DFT results

With PBE+D3(BJ), we obtain for O₈Sn₅Zn₃ (P4mm) a formation energy of -1.20 eV per atom.
With DFT-PBEsol, we obtain for Hf₂N₆TiZr₃ (Cm) a formation energy of -1.95 eV per atom.
With PET-OMat-S (machine-learned potential), we obtain for AlCo6P4 (P-6m2) a formation energy of -0.58 eV per atom.
Calculations on BiSbTe₃ (Immm) with MS2 (remark: doubtful: it includes the strain energy of another functional's geometry) yield a formation energy of -0.02 eV per atom.
Calculations on tin monophosphide (P6₃/mmc) (wurtzite input cell) with PET-OMat-S (machine-learned potential) yield a formation energy of 0.05 eV per atom.
With PET-OMat-S (machine-learned potential), we obtain for GeNi₃Pt₃Si₂ (I4̄m2) a formation energy of -0.47 eV per atom.
With PET-OMat-S (machine-learned potential), we obtain for BaEuSi4 (P-3m1) a formation energy of -0.42 eV per atom.
With PET-OMat-S (machine-learned potential), we obtain for HfSi₈Ti₇ (Cm) a formation energy of -0.77 eV per atom.
Calculations on As₃In₃V₂ (R32) with DFT-PBE (remark: doubtful: it includes the strain energy of another functional's geometry) yield a formation energy of 0.20 eV per atom.
Calculations on WS3 (P4/mbm) with DFT-r2SCAN (remark: doubtful: it includes the strain energy of another functional's geometry) yield a formation energy of -0.30 eV per atom.
With PET-OMat-S (machine-learned potential), we obtain for titanium ditelluride (R3m) (remark: doubtful: it includes the strain energy of another functional's geometry) a formation energy of -0.59 eV per atom. Measurements on TiTe2 (P-3m1) find a formation enthalpy of -50.9 kcal/mol.
Calculations on Mg₄O₈SiTi (P3m1) with DFT-r2SCAN yield a formation energy of -3.07 eV per atom.